[r²SCAN] NaSbF6 in R-3, No. 148: magnetic moment = 0.0 μB/atom
[spin-polarised G0W0 from r²SCAN] VO in Pmmn, No. 59, start: r²SCAN: margin from the conduction edge up to the lowest empty d level by G0W0 from r2SCAN = 0.00 eV